Calculated properties

Formula & Space group & System & Functional & Result \\
\hline
ordered In0.25Al0.75N & P3m1 & (0001) plane strained biaxially by -0.5% & GGA-PBE & volume 11.9 Å³ per atom \\
Ti4C3 & R-3m & (10-10) plane strained biaxially by -3% & GGA-PBEsol & strain normal to the (10-10) plane 3.800 % \\